HSE06 on r2SCAN geometries run on amorphous GaZnO_x (Ga/Zn = 1/1), Ga atom (bonded to 4 O; 3.70 Å from the defect) at interstitial H (charge -1; as a hydroxyl; nearest metals Ga at 2.3 Å, Zn at 2.5 Å, Zn at 2.8 Å, Zn at 2.9 Å and Zn at 3.0 Å) (remark: such values missed their lab check; a learned potential made the glass; metals trap two of the electrons, and in HSE06 such forms are almost never as stable as charge +1; includes a lasting rearrangement of the glass; the sign means little, as η is near 1) finished: gallium-71 quadrupolar coupling C_Q = 20.9 MHz
HSE06 ΔSCF on r2SCAN+rVV10 geometries run on Cl-terminated α-cristobalite SiO2(101) (4.9 Cl/nm²), surface Si atom (bonded to 4 O; 2.9 Å below the surface's top heavy atom; one of 4 alike) (remark: its lab check passed, but had no case like this) finished: Si 2p3/2 CEBE (vs. vacuum, calibrated to one measured line) = 109.13 eV
PBEsol + Boltzmann transport run on Pt2CuIn [P4/mmm] (remark: the same calculation in r2SCAN missed its lab check) finished: phonon-limited electrical resistivity along a at 673 K = 20.3 μΩ cm, ρ_ph along the c axis at 673 K = 12.4 μΩ cm, phonon-limited electrical resistivity at 673 K, averaged over directions = 16.8 μΩ cm
PBE0-D3(BJ)//ωB97X-D3(BJ) run on gas-phase silylation Cu(Me-amd) + SiH4 → Cu(SiH3) + HMe-amd, HMe-amd: N,N'-dimethylacetamidine, Me-amd: N,N'-dimethylacetamidinate (remark: not checked against measurements) finished: enthalpy of reaction at 298 K = -24.2 kJ mol⁻¹
ωB97M(2)//PBE0-D3(BJ) run on gas-phase reaction PMe2(OEt) → PMe2 + OEt (remark: not checked against measurements) finished: BDE_298 = 358.9 kJ mol⁻¹
LAK on r2SCAN geometries run on InGaZnO4 in a low-density amorphous state at 5.24 g/cm³, Zn atom (neighbours O at 1.84, 1.86 and 1.87 Å; nearest metal Ga at 3.04 Å; 2.29 Å from the defect) at an O vacancy (charge +2; the missing O was bonded to 1 In and 3 Zn; nearest metals In at 2.2 Å, Zn at 2.3 Å, Zn at 2.4 Å, Zn at 2.5 Å and Ga at 3.6 Å) (remark: such values missed their lab check; a learned potential made the glass; includes a lasting rearrangement of the glass) finished: zinc-67 quadrupolar coupling C_Q = 58.5 MHz, EFG tensor asymmetry = 0.11
r2SCAN meta-GGA run on bcc Mo Σ5 (310)[001] symmetrical tilt grain boundary with N impurity, one solute per 0.78 nm² of boundary area (remark: not checked against measurements) finished: segregation energy of the interstitial solute to the free surface, referenced to an interstitial site in bulk Mo, most favourable site on either fracture surface (negative favours segregation) = -2.83 eV
HSE06 hybrid DFT run on Br-for-Se substitution in a freestanding monolayer of GaSe (remark: such sites, shapes and spins missed their lab check) finished: M_tot (spin only, q = -1) = 0.0 Bohr magnetons, nearest-neighbor distance of the Br atom (to Ga) in the -1 charge state = 2.42 angstrom, Bader net charge on bromine in charge state -1 = -0.58 e
HSE06-D3//r2SCAN+rVV10 run on GaMe3 adsorbed on Si(100)-(2×1), with one NH2 and one H on each dimer, and every NH2 on the same side of the row, not dissociated, surface concentration 0.85E14 cm-2 (remark: not checked against measurements) finished: adsorption energy (negative if bound) = -1.04 eV
optB88-vdW//rev-vdW-DF2 run on IrH(PF3)2* fragmentation step giving IrH(PF3)* + PF3* on an Ir(111) slab (remark: this method puts whole depositions too far uphill) finished: ΔE of reaction with adsorbates at infinite separation = -0.07 eV
PBE0-D3(BJ)//ωB97X-D3(BJ) run on gaseous SnBrI2, name: bromodiiodotin (remark: not checked against measurements; probably a little low, as the bonds to iodine come out too short) finished: VEA = 3.12 eV, VDE of the anion = 4.01 eV
HISS run on cubic In2O3, V_In, indium site having 6 oxygen neighbours, mean distance 2.19 Å, excess of spin-up over spin-down worth 2 μB at charge +1 and 1 μB at charge 0 (remark: the same atoms are lower as another defect; the host also self-traps holes; such barriers missed their lab check, and real ones can be far lower) finished: Marcus barrier for valence-band hole capture by the 0 charge state = 0.00 eV
harmonic transition-state theory on r2SCAN+rVV10//rev-vdW-DF2 run on dissociation of adsorbed HCO into adsorbed CH and an adsorbed O atom on Si-terminated MnP-type RhSi(011) (axes b < a < c) (remark: the same calculation in rev-vdW-DF2 missed its lab check on barriers) finished: log10(k_f/s⁻¹) at 200 °C = 0.4, log10(k_f/s⁻¹) at 300 °C = 2.6, log10(k_f/s⁻¹) at 400 °C = 4.2, 300 °C reverse rate constant per site at unit coverages, log10(k/s⁻¹) = 7.7
HSE06 hybrid DFT run on 4H-SiC, nearest-neighbor B_C–C_i pair, 4H polytype, charge 0, spin 1/2, on the quasi-cubic site of C, about Cs symmetry, nucleus: C with 4 Si at 1.88 to 1.91 Å, 2.99 Å from the atom with the most spin (remark: this charge is never the stable one) finished: principal ¹³C hyperfine coupling constant of smallest magnitude = 10.8 MHz, ¹³C hyperfine principal value A_2 (intermediate in magnitude) = 11.0 MHz, largest-magnitude principal value of the ¹³C hyperfine tensor = 14.1 MHz, core-polarization contribution to the ¹³C isotropic hyperfine coupling constant = -0.08 MHz
transition-state theory on optB88-vdW//r2SCAN+rVV10 run on hydroxylated (-111) surface of monoclinic ZrO2, with 4.5 bridging OH groups per nm², reaction [C6H6N]* + Hf(NMe2)4 → NMe2* + [C6H6N]Hf(NMe2)3* (Hf(NMe2)4 = tetrakis(dimethylamido)hafnium) at a full inhibitor layer of aniline (bound by aniline + OH* → C6H6N* + H2O; 2.3 per nm²), surface cell area 1.33 nm², p = 10 Pa (remark: not checked against measurements; from a constrained structure, not a true saddle; in the adsorbed product the ligand only bridges to the surface; the product can fall back, so it assumes a further step that takes 1 s; the top may be a constrained point on the way into the layer; with estimated vibrations) finished: log10 of net reaction events per site per second at 150 °C, disregarding competing reactions = -11.8, log10 of net reaction events per site per second at 250 °C, disregarding competing reactions = -13.6, log10 of net reaction events per site per second at 350 °C, disregarding competing reactions = -14.8
DFT (PBEsol) run on Mg-doped Σ3 (112)[1-10] symmetric tilt grain boundary of fcc Cu, 1.6 solutes per nm² of boundary (remark: the same calculation in r2SCAN missed its lab check) finished: lowest segregation energy E_seg,min with respect to the most stable solute site in bulk Cu (negative if bound) = -0.32 eV
r2SCAN + Kubo-Greenwood on PBEsol geometries run on Co [P63/mmc], randomly placed interstitial C atoms, 12.0 per 100 lattice sites, begun with parallel moments, atoms at rest, averaged over directions, two spin channels in parallel (remark: not checked against measurements; spin mixing could raise it; functionals differ widely on it; this functional tends to overestimate metals' moments) finished: residual resistivity ρ_0 = 66.7 μΩ cm, ρ_res/c (c = defect concentration) = 5.6 μΩ cm per % of sites
rev-vdW-DF2//PBE0-D3(BJ) run on gas-phase reaction Al(dmap)Cl2 → Al(CH3NCH2CH(CH3)O)Cl2 + CH3, dmap: 1-dimethylamino-2-propoxide (remark: not checked against measurements) finished: reaction enthalpy at 298 K = 309.6 kJ mol⁻¹
B2GP-PLYP-D3(BJ)//ωB97X-D3(BJ) run on process CS(g) + e⁻ → C(g) + S⁺(g) + 2e⁻ (remark: not checked against measurements) finished: thermochemical threshold at 0 K = 17.43 eV
HSE06 (relaxed in HSE06) + transition-state theory with r2SCAN prefactors run on O-site vacancy in 5:1 Ga:Zn amorphous oxide (cation atomic ratio), 174-atom model no. 3 (remark: a learned potential made the glass; not checked against measurements; corrected for the glass's own relaxation) finished: log10 D (cm²/s) at 100 °C, q = +2 = -22.1, log10 D (cm²/s) at 200 °C, q = +2 = -17.7, log10 D (cm²/s) at 300 °C, q = +2 = -14.9, log10 D (cm²/s) at 400 °C, q = +2 = -12.9
PBEsol on HSE06 geometries run on SiO2 on the polar faces of 4H-SiC (model 3), model's 7 C atoms bonded to three Si and one H in the 4H-SiC in a stack (remark: atoms' shifts narrowly missed their lab check; one small model of the interface) finished: mean initial-state C 1s binding-energy shift (relative to the mean line inside the 4H-SiC) = -0.15 eV, lowest initial-state C 1s binding-energy shift (relative to the mean line inside the 4H-SiC) = -0.41 eV, highest initial-state C 1s binding-energy shift (relative to the mean line inside the 4H-SiC) = 0.17 eV
r2SCAN meta-GGA run on Ru [P63/mmc], under a constant hydrostatic tension of 2 GPa, in tension along [0001], other stresses relaxed, stress and strain counted from the hydrostatic state (remark: past the first instability in r2SCAN) finished: transverse strain along [2-1-10] at 22.5% tensile strain = -3.6 %
rev-vdW-DF2 run on c-[CCH(O)CH2CH2CCHCHCH]* → CCHCHCHCCH2CH2CHO* on Rh(111) finished: r‡(C–C), breaking bond = 2.09 angstrom, transition-state imaginary-mode wavenumber with immobile slab atoms, sign dropped = 472 1/cm, net adsorbate charge at the transition state from Bader analysis = -0.73 e, E_ZPE(TS) − E_ZPE(IS) = -0.07 eV
LAK with a full core hole on r2SCAN geometries run on a-In–Ga–Zn–O with cation ratio In:Ga:Zn = 2:1:1, O atom (neighbours Ga at 1.92 Å (which has 5 O), In at 2.02 Å (5 O), In at 2.03 Å (6 O); 3.75 Å from the defect) at an O vacancy (charge 0; the missing O was bonded to 2 In, 1 Ga and 1 Zn; nearest metals Zn at 1.4 Å, In at 2.3 Å, In at 2.4 Å, Ga at 2.4 Å and Zn at 3.5 Å), 1 eV line broadening, absolute energy scale set by the measured peak of ZnO (remark: such values missed their lab check; a learned potential made the glass; it may ionize in a larger cell) finished: oxygen K-edge photoabsorption onset (defined by σ reaching 0.25 Mb) = 531.86 eV, O K-edge XAS centroid (528–548 eV) = 539.03 eV, energy position of peak 1 of 4 in the O K-edge X-ray absorption near-edge structure = 534.4 eV, O K-edge absorption peak energy (2nd of 4 peaks) = 539.8 eV, O K-edge XANES peak position (peak 3 of 4) = 544.7 eV, position of the 4th of 4 absorption peaks at the O K edge = 547.1 eV